When Ga8As3Sb5 (P1) is calculated with r2SCAN+SOC, the DOS near E$_{F}$ (about ±0.4 eV) is 0.029 states/eV per atom.
We ran DFT-PBEsol on $\mathrm{Ru_{Ni}}$ (q = 0) in AlGaNiRu (Pmmm, orthorhombic) (32-atom cell) and found that its DOS near E$_{F}$ (about ±0.4 eV) is 0.267 states/eV per atom.
We ran MS0 on $\mathrm{Pt_{Ag}}$ (next to 12 Ag) in Ag$_{2}$Al (P4/nmm, tetragonal) (1 in 16) (remark: doubtful) and found that its DOS near E$_{F}$ (about ±0.4 eV) is 0.369 states/eV per atom.
When $\mathrm{V_{Ti}}$ (q = 0) (next to 2 C and 4 O) in CO$_{5}$Ti$_{4}$ (P$\bar{1}$, triclinic) (30-atom cell) is calculated with DFT (r2SCAN), the DOS near E$_{F}$ (about ±0.4 eV) is 0.247 states/eV per atom.
We ran hybrid DFT (HSE06) on In$_{2}$S$_{4}$Sc (Imma, orthorhombic) and found that its DOS near E$_{F}$ (about ±0.4 eV) is 0.350 states/eV per atom.
When a neutral Co-on-Sn antisite in MnCo2Sn (P4/mmm) (32-atom cell) is calculated with DFT-PBEsol, the DOS near E$_{F}$ (about ±0.4 eV) is 0.669 states/eV per atom, the spin polarisation of the electronic states near the Fermi level is 4.62 %, the total spin moment per cell is 44.14 μB and the maximum atom-resolved spin moment is 3.227 μB.
When $\mathrm{Al_{Ti}}$ (q = 0) in AlNiRuTi (F$\bar{4}$3m, cubic) (32-atom cell) is calculated with DFT-PBEsol, the DOS near E$_{F}$ (about ±0.4 eV) is 0.634 states/eV per atom.
When CuGa$_{2}$LaPt$_{4}$ (R$\bar{3}$m, rhombohedral) is calculated with DFT-PBEsol, the DOS near E$_{F}$ (about ±0.4 eV) is 0.415 states/eV per atom.
When In$_{5}$S$_{2}$SeTe$_{2}$ (C2/m, monoclinic) is calculated with optB88-vdW, the DOS near E$_{F}$ (about ±0.4 eV) is 0.412 states/eV per atom.
When $\mathrm{La_{Sr}}$ (q = 0) in InLa$_{2}$NSr (P4/mmm, tetragonal) (30-atom cell) is calculated with HSE12, the DOS near E$_{F}$ (about ±0.4 eV) is 0.275 states/eV per atom.
We ran DFT (r2SCAN) on MoN$_{3}$Ti$_{2}$ (P4/mmm, tetragonal) and found that its DOS near E$_{F}$ (about ±0.4 eV) is 0.690 states/eV per atom.
We ran DFT-PBEsol on Mg$_{5}$Rh$_{6}$Sn (C2/m, monoclinic) and found that its DOS near E$_{F}$ (about ±0.4 eV) is 0.504 states/eV per atom.
When Co substituting for Cu (next to 1 Cu and 11 Pd) in Pd8Cu3 (C2/m) (1 in 9) is calculated with hybrid DFT (HSE06), the DOS near E$_{F}$ (about ±0.4 eV) is 0.479 states/eV per atom, the spin polarisation of the electronic states near the Fermi level is -46.20 %, the total spin moment per cell is 8.799 μB and the maximum atom-resolved spin moment is 2.570 μB.
We ran OFR2 on $\mathrm{Fe_{Mo}}$ (next to 4 Se and 2 Te) in MoSe$_{3}$TaTe (Pmm2, orthorhombic) (25% Fe) and found that its DOS near E$_{F}$ (about ±0.4 eV) is 0.501 states/eV per atom.
We ran r2SCAN+SOC on $\mathrm{V_{Ca}}$ (q = 0) (site 2 of 3) in Ca$_{3}$Y (P4/nmm, tetragonal) (32-atom cell) and found that its DOS near E$_{F}$ (about ±0.4 eV) is 1.208 states/eV per atom.
We ran r2SCAN+SOC on Re substituting for Cu (site 2 of 2) in Cu3SbSe4 (I-42m) (1 in 12) and found that its DOS near E$_{F}$ (about ±0.4 eV) is 0.399 states/eV per atom.
We ran DFT-PBEsol on $\mathrm{Ta_{Cu}}$ in triclinic CuO$_{4}$W (P$\bar{1}$, triclinic) (1 in 4) (remark: not the ground state) and found that its DOS near E$_{F}$ (about ±0.4 eV) is 0.201 states/eV per atom, its total spin moment per cell is 0.000 μB and its maximum atom-resolved spin moment is 0.000 μB.
We ran DFT (r2SCAN) on $\mathrm{P_{As}}$ (next to 6 Hf) in As$_{2}$HfMn (P$\bar{3}$m1, trigonal) (6.25% P) and found that its DOS near E$_{F}$ (about ±0.4 eV) is 0.321 states/eV per atom, its spin polarisation of the electronic states near the Fermi level is 3.72 %, its total spin moment per cell is 32.65 μB and its maximum atom-resolved spin moment is 4.110 μB.
We ran HSE12s on TiAl3-type InPd$_{3}$ (I4/mmm, tetragonal) and found that its DOS near E$_{F}$ (about ±0.4 eV) is 0.269 states/eV per atom.
We ran HSEsol on a neutral Sn-on-Au antisite (next to 5 In and 3 Sb) in Au4In3Sn3Sb2 (Cm) (36-atom cell) and found that its DOS near E$_{F}$ (about ±0.4 eV) is 0.360 states/eV per atom.
We ran DFT (LDA) on $\mathrm{N_{i}}$ (q = 0) in Al$_{5}$Pd (I4/mcm, tetragonal) (48-atom cell) and found that its DOS near E$_{F}$ (about ±0.4 eV) is 0.265 states/eV per atom.
When W5Cr3N8 (P3m1) is calculated with BEEF-vdW, the DOS near E$_{F}$ (about ±0.4 eV) is 0.491 states/eV per atom, the spin polarisation of the electronic states near the Fermi level is 21.60 % and the maximum atom-resolved spin moment is 1.920 μB.
We ran DFT (r2SCAN) on BCoLaN (P4/nmm, tetragonal) and found that its DOS near E$_{F}$ (about ±0.4 eV) is 0.293 states/eV per atom.
We ran r2SCAN+SOC on $\mathrm{Zn_{Cu}}$ in Cu$_{3}$Ge$_{2}$Sc$_{3}$Si (P31m, trigonal) (1 in 9) and found that its DOS near E$_{F}$ (about ±0.4 eV) is 0.242 states/eV per atom.
When $\mathrm{Ni_{Al}}$ in Al$_{2}$Pd$_{5}$Y (Fmmm, orthorhombic) (1 in 8) is calculated with r2SCAN+rVV10, the DOS near E$_{F}$ (about ±0.4 eV) is 0.385 states/eV per atom.
When Ta6VC7 (R-3m) is calculated with LDA (VWN), the DOS near E$_{F}$ (about ±0.4 eV) is 0.361 states/eV per atom.
When a neutral Au interstitial in Sr2PtAuN (P4/mmm) (30-atom cell) is calculated with hybrid DFT (HSE06), the DOS near E$_{F}$ (about ±0.4 eV) is 0.344 states/eV per atom.
We ran hybrid DFT (HSE06) on Ge substituting for As (next to 1 Al and 3 Ga) in Ga5AlN3As3 (P31m) (1 in 9) and found that its DOS near E$_{F}$ (about ±0.4 eV) is 0.103 states/eV per atom.
When $\mathrm{Ga_{Si}}$ in BaCo$_{2}$Si$_{2}$ (I4/mmm, tetragonal) (1 in 10) is calculated with DFT (r2SCAN), the DOS near E$_{F}$ (about ±0.4 eV) is 0.418 states/eV per atom.
When $\mathrm{Fe_{Pd}}$ in PdTe$_{2}$ (P$\bar{3}$m1, trigonal) (1 in 9) is calculated with hybrid DFT (HSE06), the DOS near E$_{F}$ (about ±0.4 eV) is 0.332 states/eV per atom.
We ran hybrid DFT (HSE06) on MoN$_{6}$Nb$_{2}$Zr$_{3}$ (P$\bar{6}$m2, hexagonal) and found that its DOS near E$_{F}$ (about ±0.4 eV) is 0.328 states/eV per atom, its VRH shear modulus G is 170.9 GPa, its VRH Young's modulus is 432.1 GPa, its single-crystal elastic constant C11 is 552.9 GPa, its single-crystal elastic constant C12 is 200.8 GPa and its single-crystal elastic constant C13 is 164.5 GPa.
We ran DFT (r2SCAN) on $\mathrm{Ag_{Nb}}$ in A15 GeNb$_{3}$ (Pm$\bar{3}$n, cubic) (1 in 24) and found that its DOS near E$_{F}$ (about ±0.4 eV) is 0.839 states/eV per atom.